Computed values

Q: What does BEEF-vdW give for Ti2MoAu (Fm-3m)?
A: The average volume per atom is 16.4 Å3/atom.

Task: estimate the BLYP result for Ca3AsF3 (P21/m).
Answer: calculated direct band gap 0.904 eV